formula, symmetry, case, theory, remark, result
oxygen vacancy defect in a monoclinic-phase ZrO2(010) capacitor with top and bottom TiN(001) electrodes and 5.5 more oxygen atoms per nm², -, "in monoclinic ZrO2, 9.3 Å from the outermost electrode layer at interface 1, site with 3 Zr nearest neighbours, areal density 9.2×10¹³ cm⁻²", r²SCAN, one site in one model; another charge is nearly as low, "formal charge state of the defect at the electrode's EF 2 e; Bader charge transfer from defect to electrode, in electrons gained by the electrode 0.73; minimum Zr-Zr distance across the vacant site 3.66 Å"
conversion of the SiH3OC(CH3)(CHC(CH3)(O)) adsorbate to acetylacetonate and SiH3 adspecies at the Si-terminated (111) face of CoSi2, -, acac: acetylacetonate, harmonic transition-state theory on RPBE//rev-vdW-DF2, "a lower, chelated state may have been missed; the reactant is unbound in this method, so this means little", log₁₀ of the forward rate constant kf (s⁻¹) at 200 °C 9.8; log₁₀ of the forward rate constant kf (s⁻¹) at 300 °C 10.5; log₁₀ of the forward rate constant kf (s⁻¹) at 400 °C 11.1
the gas-phase reaction AsH3 + NH3 → AsH2(NH2) + H2, -, -, r2SCAN-D4//PBE0-D3(BJ), not checked against measurements; the barrier from the reactants' complex may be much higher, "ΔH‡ (298 K), one step, relative to separated reactants 227.3 kJ mol⁻¹"
the gas-phase dissociation Mo(MeCp)(CO)2⁺ → Mo(MeCp)(CO)⁺ + CO, -, -, ωB97M-V//ωB97X-D3(BJ), not checked against measurements; a ground state's spin is unsure, ΔE of dissociation at 0 K 1.49 eV
gas-phase reaction Si(vinyl)Cl3 → SiCl3 + vinyl, -, -, PBE0-D3(BJ), -, "r(Si-C), leaving ligand, reactant geometry 1.835 Å; total Wiberg-Mayer bond order to the leaving ligand 0.86; relaxed force constant of the bond that breaks 323 N/m; Bader charge of the leaving ligand in the reactant -0.66 e; vertical electronic dissociation energy (unrelaxed fragments) 434 kJ mol⁻¹"
α-cristobalite SiO2(101) slab with single (Q3) silanols at a coverage of 4.9 nm⁻², -, "C atom (in C13H17HfO; bonded to 3 H and O) of the adsorbed product of the step O-H* + Hf(MeCp)2Me(OMe) → O-Hf(MeCp)2(OMe)* + CH4, 0.61 nm⁻² coverage", r2SCAN ΔSCF on r2SCAN+rVV10 geometries, "its lab check passed, but had no case like this; the product may have lower forms", BE(C 1s) relative to E_vac of the surface prior to adsorption (single-line experimental calibration) 292.00 eV
adsorbate-free Ru(0001), -, "C atom (in CH3In; bonded to 3 H and In) of reacted InMe3 (split into CH3In (on Ru) and 2 × CH3 (on Ru)), 0.99 nm⁻² coverage", RPBE ΔSCF on r2SCAN+rVV10 geometries, "its lab check passed, but had no case like this; other products may be lower; the hole is probably overscreened in this small cell; a charge-transfer final state, so the main line may lie higher", carbon 1s electron binding energy below the Fermi level after calibration against a single experimental peak 283.81 eV
"Ir(111), with a quarter layer of O in fcc hollows (2×2), after adsorbing 3.9 Cl per nm²", -, 1.02 nm² cell, RPBE//r2SCAN+rVV10, r2SCAN+rVV10 missed its lab check on level shifts, "surface work function 6.29 eV; modification-induced work function change, ΔΦ 0.86 eV"
lanthanum ruthenium silicide LaRuSi3, "I4mm, #107", crystal structure from r2SCAN, HSE06 + Boltzmann transport with a constant mean free path, the same calculation in r2SCAN missed its lab check, apparent carrier conc. n_Hall at 295 K (from magnitude of avg. RH) 4.82 ×10²² cm⁻³; carrier Hall mobility normalised to a mean free path of 1 nm at 295 K 0.751 cm²/Vs
the gas-phase ligand exchange BBr3 + SiH2Cl2 → BBr2Cl + SiH2BrCl, -, -, PW6B95-D3(BJ)//ωB97X-D3(BJ), not checked against measurements, "Δ‡H at 298 K (singlet PES, referenced to separated reactants) 101.7 kJ mol⁻¹"
unsupported (100) nanosheet comprising 4 cationic layers of m-ZrO2 (P21/c), -, bare surfaces, r2SCAN+rVV10, not checked against measurements, mean d(M–O_2c) at the surface 1.98 Å; ⟨q_Bader⟩ of surface O_2c -1.21 e; mean d(M–O_4c) at the surface 2.24 Å; ⟨q_Bader⟩ of surface O_4c -1.39 e
the aqueous reaction CH3C(O)OOH + GeH2(OH)(GeH3) → CH3COOH + GeH2(OH)(OGeH3), -, "undissociated molecules at 1 mol/L in pure water, no explicit solvent", ωB97M-V/C-PCM//B3LYP-D4, checked against only a few measurements, Gibbs free energy change for the reaction at 25 °C -368.9 kJ mol⁻¹